We ran LC-ωPBE-D3(BJ)/SMD//B3LYP-D4 on OH⁻ attack on Si(SiH$_{3}$)F$_{2}$-H (a cluster representing silicon) with Si–H cleavage in water (3 added explicit waters, c(etchant) = 1 mol/L, along the associative path) (remark: this method missed its lab check; the change with temperature is unreliable) and found that its log10 of the Eyring rate per bond in s⁻¹ (80 °C, 1 mol/L of etchant) is 1.1.

We ran LC-ωPBE-D3(BJ)/SMD//B3LYP-D4 on the aqueous cleavage of the Zn-O bond of Zn(OH)(H2O)2-OZn(OH)(H2O)2 (a cluster model of an oxide of In, Ga, Zn or Sn, such as IGZO or ITO) by water (hydrolyzed in pure water, 3 more waters included explicitly) (remark: this method missed its lab check; the change with temperature is unreliable; the metal has fewer neighbors than in many solids, so may react far more easily than its film; the metal may hold too few waters; ωB97M-V's barriers on metals are below measured ones; forms with a further bridge, which can be much lower, were left out) and found that its log10 of the Eyring rate per bond in s⁻¹ (80 °C, in pure water) is 7.1 and its log10 of the Eyring rate per bond in s⁻¹ (160 °C, in pure water) is 6.5.

When Si–Si bond breaking by F⁻ attack on Si(SiH$_{3}$)F$_{2}$-SiH$_{3}$ in water (cluster model for Si) (3 added explicit waters, c(etchant) = 1 mol/L, along the associative path) is calculated with ωB97M-V/C-PCM//B3LYP-D4 (remark: this method missed its lab check; the change with temperature is unreliable), the log10 of the Eyring rate per bond in s⁻¹ (80 °C, 1 mol/L of etchant) is 4.6.

When aqueous-phase Si–N bond breaking by H$_{2}$SO$_{4}$ in silicon nitride modeled by the Si(OH)$_{3}$-NHSiH$_{3}$ cluster (associative reaction path, 1 M etchant as a preformed complex, 3 added explicit waters) is calculated with r2SCAN-D4/SMD//B3LYP-D4 (remark: this method missed its lab check; the change with temperature is unreliable; ωB97M-V's Si-N barriers are far below those from measured etch rates), the log10 of the Eyring rate per bond in s⁻¹ (80 °C, 1 mol/L of preassociated etchant) is 7.3 and the log10 of the Eyring rate per bond in s⁻¹ (160 °C, 1 mol/L of preassociated etchant) is 6.3.

When HF$_{2}$⁻ attack on cluster-modeled low-k organosilicate (Si(OH)$_{3}$-CH$_{3}$) in water with Si-C bond rupture (3 added explicit waters, c(etchant) = 1 mol/L, along the associative path) is calculated with LC-ωPBE-D3(BJ)/SMD//B3LYP-D4 (remark: this method missed its lab check; the change with temperature is unreliable; B3LYP-D4 and ωB97M-V disagree, so the saddle may be misplaced), the log10 of the Eyring rate per bond in s⁻¹ (80 °C, 1 mol/L of etchant) is -12.0.

When the aqueous cleavage of the Si-H bond of Si(SiH3)(NH2)(OH)-H (a cluster model of silicon with nitrogen) by F⁻ (3 further explicit waters, etchant at 1 mol/L, associative path) is calculated with DLPNO-CCSD(T)/CBS//B3LYP-D4 plus ωB97M-V/SMD solvation (remark: this method missed its lab check; the change with temperature is unreliable), the log10 of the Eyring rate per bond in s⁻¹ (80 °C, 1 mol/L of etchant) is -0.7.

We ran r2SCAN-D4/SMD//B3LYP-D4 on the wet-etch step in which H$_{2}$F$_{3}$⁻(aq) cleaves the Si-Si bond of SiH$_{3}$-SiH$_{3}$ (cluster model of Si) (3 added explicit waters, c(etchant) = 1 mol/L, along the associative path) (remark: this method missed its lab check; the change with temperature is unreliable) and found that its log10 of the Eyring rate per bond in s⁻¹ (80 °C, 1 mol/L of etchant) is -1.2.

When the aqueous-phase Si-O bond-breaking reaction between the NH$_{2}$O⁻ anion and Si(OH)$_{3}$-OH (3 added explicit waters, c(etchant) = 1 mol/L, along the associative path) is calculated with DLPNO-CCSD(T)/CBS//B3LYP-D4 plus ωB97M-V/SMD solvation (remark: this method missed its lab check; the change with temperature is unreliable), the log10 of the Eyring rate per bond in s⁻¹ (80 °C, 1 mol/L of etchant) is 1.6.

We ran r2SCAN-D4/SMD//B3LYP-D4 on the aqueous cleavage of the Si-O bond of Si(OH)2F-OSiH3 (a cluster model of SiO2) by H2PO4⁻ (3 further explicit waters, etchant at 1 mol/L, associative path) (remark: this method missed its lab check; the change with temperature is unreliable) and found that its log10 of the Eyring rate per bond in s⁻¹ (80 °C, 1 mol/L of etchant) is 5.2 and its log10 of the Eyring rate per bond in s⁻¹ (160 °C, 1 mol/L of etchant) is 4.7.

We ran ωB97M-V/C-PCM//B3LYP-D4 on the aqueous cleavage of the B-O bond of BF2-OSi(OH)3 (a cluster model of borosilicate glass) by water (3 further explicit waters, in pure water, associative path) (remark: this method missed its lab check; the change with temperature is unreliable) and found that its log10 of the Eyring rate per bond in s⁻¹ (80 °C, in pure water) is 7.4 and its log10 of the Eyring rate per bond in s⁻¹ (160 °C, in pure water) is 8.6.

When the reaction of ScF$_{2}$(H$_{2}$O)–OSc(OH)$_{2}$(H$_{2}$O) (model compound for Sc$_{2}$O$_{3}$) with HF and the H$_{3}$O⁺ ion that cleaves the Sc–O linkage in water (route starting with metal binding of the new group, in 1 M pre-associated etchant with 3 extra explicit solvent waters) is calculated with ωB97M-V/C-PCM//B3LYP-D4 (remark: this method missed its lab check; the change with temperature is unreliable; the metal has fewer neighbors than in many solids, so may react far more easily than its film; the metal may hold too few waters; ωB97M-V's barriers on metals are below measured ones; forms with a further bridge, which can be much lower, were left out), the log10 of the Eyring rate per bond in s⁻¹ (80 °C, 1 mol/L of preassociated etchant) is 5.1.

We ran ωB97M-V/C-PCM//B3LYP-D4 on the aqueous Ge–Si cleavage reaction between HF$_{2}$⁻ and Ge(OSiH$_{3}$)(SiH$_{3}$)$_{2}$-SiH$_{3}$ (a molecular model of SiGe with a native oxide overlayer) (3 added explicit waters, c(etchant) = 1 mol/L, along the associative path) (remark: this method missed its lab check; the change with temperature is unreliable; ωB97M-V's barriers for Ge and SiGe are far above those from measured etch rates) and found that its log10 of the Eyring rate per bond in s⁻¹ (80 °C, 1 mol/L of etchant) is -10.7.

We ran ωB97M-V/C-PCM//B3LYP-D4 on H$_{3}$O⁺-mediated V–O bond hydrolysis in VO(OH)$_{2}$–OVO(OH)$_{2}$ (V$_{2}$O$_{5}$ cluster model) in aqueous solution (3 more waters included explicitly, 1 mol dm⁻³ etchant, proceeds by hydrolysis) (remark: this method missed its lab check; the change with temperature is unreliable; probably too high, as the hydronium must stay beside the bond; the metal has fewer neighbors than in many solids, so may react far more easily than its film; the metal may hold too few waters; ωB97M-V's barriers on metals are below measured ones; forms with a further bridge, which can be much lower, were left out) and found that its log10 of the Eyring rate per bond in s⁻¹ (80 °C, 1 mol/L of etchant) is -1.3 and its log10 of the Eyring rate per bond in s⁻¹ (160 °C, 1 mol/L of etchant) is -0.7.

We ran ωB97M-V/C-PCM//B3LYP-D4 on the aqueous cleavage of the Si-N bond of Si(NH2)2F-NHSiH3 (a cluster model of silicon nitride) by water (helped by HF) (3 further explicit waters, etchant at 1 mol/L, associative path) (remark: this method missed its lab check; the change with temperature is unreliable; ωB97M-V's Si-N barriers are far below those from measured etch rates) and found that its log10 of the Eyring rate per bond in s⁻¹ (80 °C, 1 mol/L of etchant) is 4.8.

We ran r2SCAN-D4/SMD//B3LYP-D4 on the wet-etch step in which HF$_{2}$⁻(aq) cleaves the Si-Si bond of SiH$_{3}$-SiH$_{3}$ (cluster model of Si) (3 added explicit waters, c(etchant) = 1 mol/L, along the associative path) (remark: this method missed its lab check; the change with temperature is unreliable) and found that its log10 of the Eyring rate per bond in s⁻¹ (80 °C, 1 mol/L of etchant) is -2.1.

We ran ωB97M-V/C-PCM//B3LYP-D4 on Ge-Si bond oxidation by H$_{2}$O$_{2}$ + HCl in water (SiGe, cluster model Ge(SiH$_{3}$)(OH)$_{2}$-SiH$_{3}$) (microsolvated by 3 additional waters, 1 M etchant with its components preassociated, oxidation via a stepwise route) (remark: this method missed its lab check; the change with temperature is unreliable; ωB97M-V's barriers for Ge and SiGe are far above those from measured etch rates) and found that its log10 of the Eyring rate per bond in s⁻¹ (80 °C, 1 mol/L of preassociated etchant) is 0.1.

When the reaction of Ge(OH)F$_{2}$–OGe(OH)$_{3}$ (model compound for GeO$_{2}$) with HF and the H$_{3}$O⁺ ion that cleaves the Ge–O linkage in water (associative reaction path, 1 M etchant as a preformed complex, 3 added explicit waters) is calculated with ωB97M-V/C-PCM//B3LYP-D4 (remark: this method missed its lab check; the change with temperature is unreliable), the log10 of the Eyring rate per bond in s⁻¹ (80 °C, 1 mol/L of preassociated etchant) is 3.3.

We ran ωB97M-V/C-PCM//B3LYP-D4 on the aqueous reaction Si(NHSiH$_{3}$)$_{2}$(OH)-NHSiH$_{3}$ + H$_{2}$PO$_{4}$⁻ (Si–N scission, SiN_x cluster model) (3 added explicit waters, c(etchant) = 1 mol/L, along the associative path) (remark: this method missed its lab check; the change with temperature is unreliable; ωB97M-V's Si-N barriers are far below those from measured etch rates) and found that its log10 of the Eyring rate per bond in s⁻¹ (80 °C, 1 mol/L of etchant) is 3.0 and its log10 of the Eyring rate per bond in s⁻¹ (160 °C, 1 mol/L of etchant) is 2.9.

When H$_{3}$O⁺-mediated B–N bond hydrolysis in B(OH)$_{2}$–NHSiH$_{3}$ (SiBN cluster model) in aqueous solution (3 added explicit waters, c(etchant) = 1 mol/L, along the associative path) is calculated with DLPNO-CCSD(T)/CBS//B3LYP-D4 plus ωB97M-V/SMD solvation (remark: this method missed its lab check; the change with temperature is unreliable), the log10 of the Eyring rate per bond in s⁻¹ (80 °C, 1 mol/L of etchant) is 4.0 and the log10 of the Eyring rate per bond in s⁻¹ (160 °C, 1 mol/L of etchant) is 4.0.

We ran ωB97M-V/C-PCM//B3LYP-D4 on bond-breaking attack by aqueous HF, with H$_{3}$PO$_{4}$ present, on the Si–O bond of the low-k SiOCH model cluster Si(OSiH$_{3}$)$_{2}$(CH$_{3}$)–OSiH$_{3}$ (associative reaction path, 1 M etchant as a preformed complex, 3 added explicit waters) (remark: this method missed its lab check; the change with temperature is unreliable) and found that its log10 of the Eyring rate per bond in s⁻¹ (80 °C, 1 mol/L of preassociated etchant) is -1.2 and its log10 of the Eyring rate per bond in s⁻¹ (160 °C, 1 mol/L of preassociated etchant) is -0.5.

When Si–Ge bond oxidation in SiH$_{2}$(GeH$_{3}$)-GeH$_{3}$ (SiGe cluster model) by aqueous H$_{2}$O$_{2}$ (stepwise oxidative pathway, 1 M etchant, 3 added explicit waters) is calculated with r2SCAN-D4/SMD//B3LYP-D4 (remark: this method missed its lab check; the change with temperature is unreliable; ωB97M-V's barriers for Ge and SiGe are far above those from measured etch rates), the log10 of the Eyring rate per bond in s⁻¹ (80 °C, 1 mol/L of etchant) is -2.0.

When the aqueous Si(NH$_{2}$)(OH)$_{2}$-OSiH$_{3}$ + HF + H$_{3}$O⁺ reaction (Si–O cleavage, silicon oxynitride cluster model) (associative reaction path, 1 M etchant as a preformed complex, 3 added explicit waters) is calculated with ωB97M-V/C-PCM//B3LYP-D4 (remark: this method missed its lab check; the change with temperature is unreliable; probably overstates the barrier, as another protonated group would leave first), the log10 of the Eyring rate per bond in s⁻¹ (80 °C, 1 mol/L of preassociated etchant) is 8.0.

When Sc-O bond breaking by OH⁻(aq) in Sc$_{2}$O$_{3}$ modeled as a ScF$_{2}$(H$_{2}$O)-OSc(OH)$_{2}$(H$_{2}$O) cluster (3 more waters included explicitly, 1 mol dm⁻³ etchant, proceeds by hydrolysis) is calculated with r2SCAN-D4/SMD//B3LYP-D4 (remark: this method missed its lab check; the change with temperature is unreliable; the metal has fewer neighbors than in many solids, so may react far more easily than its film; the metal may hold too few waters; ωB97M-V's barriers on metals are below measured ones; forms with a further bridge, which can be much lower, were left out), the log10 of the Eyring rate per bond in s⁻¹ (80 °C, 1 mol/L of etchant) is 5.8.

We ran r2SCAN-D4/SMD//B3LYP-D4 on Si-O bond breaking by HF$_{2}$⁻(aq) in SiO$_{2}$ modeled as a Si(OSiH$_{3}$)F$_{2}$-OSiH$_{3}$ cluster (3 added explicit waters, c(etchant) = 1 mol/L, along the associative path) (remark: this method missed its lab check; the change with temperature is unreliable) and found that its log10 of the Eyring rate per bond in s⁻¹ (80 °C, 1 mol/L of etchant) is 7.9.